Within r2SCAN, near-interface H interstitial in SiO2/Si(110) (d = 0.2 Å into Si from interface 1, 1-fold Si coordination for q = +1, 1-fold for q = -1) (remark: one site in one model; shallow levels aren't counted; its depth differs with its charge) is found to have a charge state of lowest formation energy with EF at the silicon valence band edge of 1 e and a q(EF = EC), Si of -1 e.